DFT results

Compound	System	Theory	Remark	Frequency of the highest harmonic H mode [cm-1]	QTAIM charge of H [e]
H_i in a-In-Zn-O (In:Zn = 1:1)	charge state q = -1, H with one Zn neighbor at 1.64 Å, In neighbors at 2.09 and 2.31 Å and the closest O 2.36 Å away	r2SCAN	a learned potential made the glass; this method's wavenumbers just missed their lab check	1487	-0.44
hydrogen-occupied oxygen vacancy (one H) in a-In-Ga-Zn-O, metal atomic ratio In:Ga:Zn = 3:1:2	q = +1, μ₃-H with r(In–H) = 1.92, 2.02, 2.34 Å and shortest r(O···H) = 2.64 Å	r2SCAN	a learned potential made the glass; this method's wavenumbers just missed their lab check	1310	-0.48
an O vacancy holding one H in amorphous In-Ga-Zn oxide (In:Ga:Zn = 2:3:1)	charge +1, with H bonded to Ga at 1.68 Å, In at 2.00 Å, and 2.42 Å from the nearest O	r2SCAN	a learned potential made the glass; this method's wavenumbers just missed their lab check	1484	-0.48
an O vacancy holding one H in amorphous In-Ga-Zn oxide (In:Ga:Zn = 1:1:4)	charge -1, with H bonded to Ga at 1.65 Å, Zn at 1.72 Å, and 2.79 Å from the nearest O	r2SCAN	a learned potential made the glass; this method's wavenumbers just missed their lab check	1683	-0.45
interstitial H in amorphous In-Ga-Zn oxide (In:Ga:Zn = 2:2:1)	charge -1, with H bonded to In at 1.89 Å, In at 2.00 Å, and 2.52 Å from the nearest O	r2SCAN	a learned potential made the glass; this method's wavenumbers just missed their lab check	1360	-0.47
interstitial H in amorphous In-Ga-Zn oxide (In:Ga:Zn = 1:2:1)	charge -1, with H bonded to Ga at 1.56 Å, Zn at 2.21 Å, and 2.59 Å from the nearest O	r2SCAN	a learned potential made the glass; this method's wavenumbers just missed their lab check	1871	-0.41
hydrogen-occupied oxygen vacancy (one H) in a-In-Ga-Zn-O, metal atomic ratio In:Ga:Zn = 5:1:6	charge state q = +1, H with one Zn neighbor at 1.69 Å, In neighbors at 2.08 and 2.15 Å and the closest O 2.64 Å away	r2SCAN	a learned potential made the glass; this method's wavenumbers just missed their lab check	1355	-0.48
O vacancy filled by one H in amorphous In₂O₃	q = -1, μ₃-H with r(In–H) = 1.87, 2.08, 2.38 Å and shortest r(O···H) = 2.48 Å	r2SCAN	a learned potential made the glass; this method's wavenumbers just missed their lab check	1400	-0.49
single H trapped at an O vacancy in amorphous In–Ga–O with an In:Ga cation ratio of 1:1	q = +1, H–Ga = 1.80 Å, H–In = 1.84 Å, nearest O at 2.30 Å from H	r2SCAN	a learned potential made the glass; this method's wavenumbers just missed their lab check	1520	-0.44
interstitial H in amorphous InGaZnO4 of low density (5.53 g/cm³)	charge -1, with H bonded to Zn at 1.63 Å, Zn at 1.74 Å, In at 2.30 Å, and 2.49 Å from the nearest O	r2SCAN	a learned potential made the glass; this method's wavenumbers just missed their lab check	1680	-0.45
hydrogen-occupied oxygen vacancy (one H) in a-In-Ga-Zn-O, metal atomic ratio In:Ga:Zn = 1:3:2	q = -1, H–Zn = 1.67 Å, H–In = 1.82 Å, nearest O at 2.52 Å from H	r2SCAN	a learned potential made the glass; this method's wavenumbers just missed their lab check	1610	-0.43
H interstitial in 4:1:1 (In:Ga:Zn) amorphous In-Ga-Zn oxide	charge state -1, H bonded to two In atoms (1.78 and 2.43 Å), closest O 2.44 Å away from H	r2SCAN	a learned potential made the glass; this method's wavenumbers just missed their lab check	1601	-0.42